Compound; Case; Functional; Remark; Forward intrinsic coercive field (maximum-slope estimate from the switching path) [MV/cm]; Homogeneous-switching coercive field from the path's steepest slope, backward [MV/cm]
polar o-HfO2 with 6.25% of the cations replaced by Ti; (001) thin film, in-plane biaxial strain +1%, one Hf30Ti2O64 quasirandom supercell, homogeneous ferroelectric switching along the polar/spacer layer-exchange path; r²SCAN+rVV10; "this method missed its lab check; the path passes a structure below both polar states; real films switch at far lower fields"; 31.6; 28.3
Ti/C co-substituted wurtzite AlN (2.08% of cation sites Ti, 2.08% of anion sites C); unstressed, one Al47TiCN47 SQS, uniform polarity inversion across the flat-layer hexagonal state; DFT-LDA; "the same calculation in r2SCAN+rVV10 missed its lab check; real films switch at far lower fields"; 26.5; 25.4
La-substituted polar orthorhombic HfO2 with La on 6.25% of cation sites and 1.56% of the O sites vacant to compensate it; (001) thin film, in-plane biaxial strain 0%, one Hf30La2O63 quasirandom supercell, homogeneous ferroelectric switching along the polar/spacer layer-exchange path; r²SCAN+rVV10; "this method missed its lab check; real films switch at far lower fields"; 20.2; 8.5
wurtzite AlN with Li on 8.33% of the cation sites and Hf on 16.7% of the cation sites; stress-free, one quasi-random Al36Hf8Li4N48 cell, uniform polarization reversal through the layered hexagonal structure; r²SCAN+rVV10; "this method missed its lab check; real films switch at far lower fields"; 13.9; 15.4
Sc-substituted polar orthorhombic Hf0.5Zr0.5O2 with Sc on 12.5% of cation sites and 3.12% of the O sites vacant to compensate it; (111)-oriented film at 0% epitaxial strain, biaxial, one Hf14Zr14Sc4O62 special quasirandom structure, uniform switching through the Pbcm phase, oxygen ions passing through the cation planes; GGA-PBEsol; "the same calculation in r2SCAN+rVV10 missed its lab check; real films switch at far lower fields"; 19.9; 18.1
Ca/W co-substituted Pca2₁ Hf0.5Zr0.5O2 (Ca on 3.12% of cation sites, W on 3.12% of cation sites); 0 GPa, one Hf15Zr15CaWO64 quasirandom supercell, spatially uniform +P to −P switching, tetragonal pathway; r²SCAN+rVV10; "this method missed its lab check; real films switch at far lower fields"; 11.1; 11.3
La/Nb co-substituted Pca2₁ HfO2 (La on 6.25% of cation sites, Nb on 6.25% of cation sites); (001) thin film, in-plane biaxial strain +2%, one Hf28La2Nb2O64 quasirandom supercell, homogeneous ferroelectric switching along the polar/spacer layer-exchange path; r²SCAN+rVV10; "this method missed its lab check; the path passes a structure below both polar states; real films switch at far lower fields"; 22.7; 19.2
polar o-HfO2 with 6.25% of the cations replaced by Sn; (001) thin film, in-plane biaxial strain +2%, one Hf30Sn2O64 quasirandom supercell, homogeneous ferroelectric switching along the polar/spacer layer-exchange path; DFT-LDA; "the same calculation in r2SCAN+rVV10 missed its lab check; real films switch at far lower fields"; 39.3; 32.3
polar orthorhombic (Pca21) ZrO2 with Mg on 3.12% of the cation sites, compensating vacancies on 1.56% of the O sites and uncompensated vacancies on 1.56% of the O sites; stress-free, one quasi-random Zr31MgO62 cell, uniform polarization reversal through the tetragonal structure; r²SCAN; "the same calculation in r2SCAN+rVV10 missed its lab check; real films switch at far lower fields"; 8.6; 6.8
polar orthorhombic (Pca21) HfO2 with Ba on 6.25% of the cation sites and Ta on 12.5% of the cation sites; stress-free, one quasi-random Hf26Ta4Ba2O64 cell, uniform polarization reversal with oxygen crossing the cation planes, through Pbcm; GGA-PBEsol; "the same calculation in r2SCAN+rVV10 missed its lab check; real films switch at far lower fields"; 15.0; 16.6
polar orthorhombic (Pca21) Hf0.5Zr0.5O2 with Al on 6.25% of the cation sites and W on 3.12% of the cation sites; stress-free, one quasi-random Zr15Hf14Al2WO64 cell, uniform polarization reversal with oxygen crossing the cation planes, through Pbcm; r²SCAN; "the same calculation in r2SCAN+rVV10 missed its lab check; real films switch at far lower fields"; 15.1; 15.6
polar orthorhombic (Pca21) ZrO2 with La on 12.5% of the cation sites and Mo on 6.25% of the cation sites; stress-free, one quasi-random Zr26La4Mo2O64 cell, uniform polarization reversal through the tetragonal structure; GGA-PBEsol; "the same calculation in r2SCAN+rVV10 missed its lab check; probably an upper bound; the tetragonal structure is distorted; real films switch at far lower fields"; 5.9; 12.2
Si-substituted wurtzite AlN (cation-site fraction 6.25%) with compensating cation vacancies (cation-site fraction 2.08%); Al44Si3N48 SQS (one configuration), (0001) film strained biaxially by -1%, homogeneous +P to -P or reverse switching through the layered hexagonal structure; GGA-PBEsol; "the same calculation in r2SCAN+rVV10 missed its lab check; real films switch at far lower fields"; 37.8; 37.9
wurtzite GaN with 12.5% Li and 25% Hf on the cation sublattice; unstressed, one Ga30Hf12Li6N48 SQS, uniform polarity inversion across the flat-layer hexagonal state; r²SCAN; "the same calculation in r2SCAN+rVV10 missed its lab check; real films switch at far lower fields"; 13.9; 15.2
wurtzite ZnO with Ca on 8.33% of the cation sites; (0001) film at -2% biaxial strain, one quasi-random Zn44Ca4O48 cell, uniform polarization reversal through the layered hexagonal structure; r²SCAN; "the same calculation in r2SCAN+rVV10 missed its lab check; real films switch at far lower fields"; 37.8; 37.7
wurtzite GaN with Ca on 8.33% of the cation sites and Hf on 8.33% of the cation sites; (0001) film at -2% biaxial strain, one quasi-random Ga40Ca4Hf4N48 cell, uniform polarization reversal through the layered hexagonal structure; DFT-LDA; "the same calculation in r2SCAN+rVV10 missed its lab check; real films switch at far lower fields"; 44.9; 41.3